Computed values

With PBEsol, we obtain for orthorhombic Au$_{3}$Cu [Cmmm] an electron-phonon coupling constant λ of 0.199 and an electrons' mean free path at 300 K of 28.05 nm. Calculations on orthorhombic LaAg$_{3}$In$_{2}$ [Cmmm] with PET-MAD-S 1.6 (machine-learned potential) (remark: without LO-TO splitting) yield a top optical phonon of 206 cm-1. Calculations on rhombohedral In$_{4}$GaN$_{2}$Sb$_{3}$ [R3m] with PBEsol yield an energy of formation of 0.22 eV/atom. Calculations on VMo5Al2 [P-4m2] with r2SCAN yield a phonon-limited resistivity at 300 K of 28.3 μΩ cm. With r2SCAN, we obtain for tetragonal ordered Hf$_{1.5}$Zr$_{0.5}$Sn [P-4m2] ((001) biaxial strain, ε = -1%) a lowest optical phonon at the zone centre (negative if imaginary) of 63.67 cm⁻¹. Calculations on monoclinic AlNbO$_{4}$ (aluminum orthoniobate) [P2/c] with MS0 yield a mean electron mass of 1.44 m_e. Calculations on monoclinic CdN$_{6}$ [C2] with r2SCAN yield a static permittivity of 8.3. With HSE06, we obtain for orthorhombic YHfB$_{4}$ [Immm] (remark: doubtful: it includes the strain energy of another functional's geometry) an energy of formation of -0.83 eV/atom. With MACE-MPA-0 (machine-learned potential), we obtain for orthorhombic Ta$_{2}$HfAl$_{9}$ [Fmmm] a volume of 15.8 Å³/atom. Calculations on rhombohedral Al$_{3}$B$_{2}$As$_{5}$ [R3m] with PET-OMat-S (machine-learned potential) yield a lowest optical phonon at the zone centre (negative if imaginary) of 53.03 cm⁻¹. With PBEsol, we obtain for CaMg3PAsI2 [Pm] a mean electron mass of 0.26 m_e. With EAM (force field), we obtain for AgNi2Co3 [P4/mmm] (remark: doubtful: it relaxed to a cell whose proportions differ from the given one's by over 8%) a lowest optical phonon at the zone centre (negative if imaginary) of 83.59 cm⁻¹. With PBEsol, we obtain for orthorhombic nickel monogermanide [Pnma] (-1% uniaxial strain parallel to [001]) (remark: without LO-TO splitting) a top optical phonon of 280 cm-1. With HSE03, we obtain for tetragonal Sr$_{2}$FeO$_{2}$F$_{2}$ [I4/mmm] (remark: doubtful) a theoretical band gap of 1.67 eV. Calculations on orthorhombic LuNbO$_{4}$ (lutetium orthoniobate) [Cmc2$_{1}$] with PBEsol yield a hole mass (harmonic mean over directions) of 1.877 m_e, a shear modulus (Hill average) of 60.63 GPa, a Young's modulus (Hill average) of 151.8 GPa, a Poisson's ratio (Hill average) of 0.252 and a longitudinal speed of sound in a polycrystal of 5.074 km/s. With PBEsol, we obtain for monoclinic Ta$_{2}$CdCl$_{6}$ [C2/m] (remark: doubtful: it includes the strain energy of another functional's geometry) an energy of formation of -1.11 eV/atom.